* 2H-GaP, +1.5% biaxial strain in the (0001) plane: PBE lowest Γ-point phonon frequency excluding acoustic modes (imaginary reported as negative) 77.44 cm-1
* Cs2LiGaH4F2 [#12], +2% uniaxial strain along [001]: PBEsol lowest Γ-point phonon frequency excluding acoustic modes (imaginary reported as negative) 47.63 cm-1, relative permittivity ε_r (electronic contribution, averaged over directions) 3.174, orientationally averaged refractive index in the long-wavelength limit 1.782
* Ge11C [#156]: GFN1-xTB (tight binding) lowest Γ-point phonon frequency excluding acoustic modes (imaginary reported as negative) 21.79 cm-1
* MoTe2, two-dimensional structure, -2.4% biaxial strain in its plane: PBE lowest Γ-point phonon frequency excluding acoustic modes (imaginary reported as negative) 115.1 cm-1